First-principles data

crystal  symmetry  method  density of states within about 0.4 eV of the Fermi level [states/eV per atom]
Y₅ScAl₄  P4/mmm  vdW-DF2  0.778